Simulation summary

## cubic RbSbZn (#216)
PBEsol results
remark: doubtful: the cell is unstable against strain in DFT
elastic stiffness coefficient c$_{11}$: 74.90 GPa
elastic stiffness coefficient c$_{12}$: 8.52 GPa
elastic stiffness coefficient c$_{44}$: -9.03 GPa

## cubic HfMnPtRh (#216)
PBEsol results
remark: doubtful: the cell is unstable against strain in DFT
elastic stiffness coefficient c$_{11}$: 121.2 GPa
elastic stiffness coefficient c$_{12}$: 223.3 GPa
elastic stiffness coefficient c$_{44}$: 83.33 GPa

## tetragonal scandium niobate (#88)
PBEsol results
remark: doubtful: the cell is unstable against strain in DFT
elastic stiffness coefficient c$_{11}$: 338.5 GPa
elastic stiffness coefficient c$_{12}$: 137.2 GPa
elastic stiffness coefficient c$_{13}$: 70.34 GPa
elastic stiffness coefficient c$_{33}$: 247.3 GPa
elastic stiffness coefficient c$_{44}$: 16.73 GPa

## tetragonal PdV$_{4}$Zn (#123)
PBEsol results
remark: doubtful: the cell is unstable against strain in DFT
elastic stiffness coefficient c$_{11}$: 320.4 GPa
elastic stiffness coefficient c$_{12}$: 122.2 GPa
elastic stiffness coefficient c$_{13}$: 126.3 GPa
elastic stiffness coefficient c$_{33}$: 303.5 GPa
elastic stiffness coefficient c$_{44}$: 64.68 GPa

## tetragonal Al$_{2}$Cu$_{2}$NiPt (#99)
PET-OMat-S (machine-learned potential) results
remark: doubtful: the cell is unstable against strain in DFT
elastic stiffness coefficient c$_{11}$: 119.5 GPa
elastic stiffness coefficient c$_{12}$: 160.8 GPa
elastic stiffness coefficient c$_{13}$: 144.2 GPa
elastic stiffness coefficient c$_{33}$: 198.2 GPa
elastic stiffness coefficient c$_{44}$: 91.57 GPa

## tetragonal HfO$_{4}$Sn (#141)
PBEsol results
remark: doubtful: the cell is unstable against strain in DFT
elastic stiffness coefficient c$_{11}$: 307.4 GPa
elastic stiffness coefficient c$_{12}$: 102.3 GPa
elastic stiffness coefficient c$_{13}$: 131.1 GPa
elastic stiffness coefficient c$_{33}$: 422.1 GPa
elastic stiffness coefficient c$_{44}$: 59.66 GPa

## rhombohedral ruthenium(III) oxide (#167)
GFN1-xTB (tight binding) results
remark: doubtful: the cell is unstable against strain in DFT
elastic stiffness coefficient c$_{11}$: 165.8 GPa
elastic stiffness coefficient c$_{12}$: 149.1 GPa
elastic stiffness coefficient c$_{13}$: 126.9 GPa
elastic stiffness coefficient c$_{33}$: 188.7 GPa
elastic stiffness coefficient c$_{44}$: 55.50 GPa

## hexagonal Br$_{2}$IK (#194)
MACE-MPA-0 (machine-learned potential) results
elastic stiffness coefficient c$_{11}$: 13.22 GPa
elastic stiffness coefficient c$_{12}$: 6.97 GPa
elastic stiffness coefficient c$_{13}$: 9.39 GPa
elastic stiffness coefficient c$_{33}$: 19.91 GPa
elastic stiffness coefficient c$_{44}$: -1.08 GPa

## Cs2LiSb (F-43m)
MACE-MPA-0+D3(BJ) (machine-learned potential) results
remark: doubtful: the cell is unstable against strain in DFT
elastic stiffness coefficient c$_{11}$: 31.97 GPa
elastic stiffness coefficient c$_{12}$: 13.74 GPa
elastic stiffness coefficient c$_{44}$: -26.19 GPa

## trigonal Al$_{3}$CuNiPt (#156)
EAM (force field) results
elastic stiffness coefficient c$_{11}$: 140.2 GPa
elastic stiffness coefficient c$_{12}$: 83.41 GPa
elastic stiffness coefficient c$_{13}$: 59.92 GPa
elastic stiffness coefficient c$_{33}$: 181.7 GPa
elastic stiffness coefficient c$_{44}$: 10.47 GPa

## BaAu3Si (R3m)
PET-MAD-S 1.6 (machine-learned potential) results
remark: doubtful: the cell is unstable against strain in DFT
elastic stiffness coefficient c$_{11}$: 108.8 GPa
elastic stiffness coefficient c$_{12}$: 88.05 GPa
elastic stiffness coefficient c$_{13}$: 49.73 GPa
elastic stiffness coefficient c$_{33}$: 89.15 GPa
elastic stiffness coefficient c$_{44}$: -10.25 GPa

## hexagonal Cu$_{4}$V$_{3}$ (#191)
PET-MAD-S 1.6 (machine-learned potential) results
elastic stiffness coefficient c$_{11}$: 183.5 GPa
elastic stiffness coefficient c$_{12}$: 130.2 GPa
elastic stiffness coefficient c$_{13}$: 62.11 GPa
elastic stiffness coefficient c$_{33}$: 231.2 GPa
elastic stiffness coefficient c$_{44}$: -7.38 GPa

## tetragonal Co$_{2}$Cu$_{2}$Ti (#139)
PBEsol results
remark: doubtful: the cell is unstable against strain in DFT
elastic stiffness coefficient c$_{11}$: 166.0 GPa
elastic stiffness coefficient c$_{12}$: 216.4 GPa
elastic stiffness coefficient c$_{13}$: 149.3 GPa
elastic stiffness coefficient c$_{33}$: 244.5 GPa
elastic stiffness coefficient c$_{44}$: 104.6 GPa

## VFe2Ni (R-3m)
MACE-MPA-0 (machine-learned potential) results
remark: doubtful: the cell is unstable against strain in DFT
elastic stiffness coefficient c$_{11}$: 255.4 GPa
elastic stiffness coefficient c$_{12}$: 160.1 GPa
elastic stiffness coefficient c$_{13}$: 95.19 GPa
elastic stiffness coefficient c$_{33}$: 288.3 GPa
elastic stiffness coefficient c$_{44}$: -25.51 GPa

## cubic MgPd$_{2}$Zn (#225)
PET-OMAD-S (machine-learned potential) results
elastic stiffness coefficient c$_{11}$: 106.8 GPa
elastic stiffness coefficient c$_{12}$: 130.4 GPa
elastic stiffness coefficient c$_{44}$: 74.44 GPa

## Ta2WAl (Fm-3m)
PET-OMAD-S (machine-learned potential) results
elastic stiffness coefficient c$_{11}$: 192.3 GPa
elastic stiffness coefficient c$_{12}$: 198.0 GPa
elastic stiffness coefficient c$_{44}$: 97.33 GPa